{"compound": "amorphous (HfO₂)₀.₆₁₄(Al₂O₃)₀.₂₀₅(TiO₂)₀.₁₈₁", "method": "r2SCAN+rVV10", "remark": "a learned potential made the glass; this method failed its lab check; its conductivities tend to be low", "harmonic (Allen-Feldman) thermal conductivity at 100 K [W/(m K)]": 0.397, "harmonic (Allen-Feldman) thermal conductivity at 150 K [W/(m K)]": 0.584, "harmonic (Allen-Feldman) thermal conductivity at 200 K [W/(m K)]": 0.735, "harmonic (Allen-Feldman) thermal conductivity at 250 K [W/(m K)]": 0.848, "harmonic (Allen-Feldman) thermal conductivity at 400 K [W/(m K)]": 1.04, "harmonic (Allen-Feldman) thermal conductivity at 500 K [W/(m K)]": 1.10}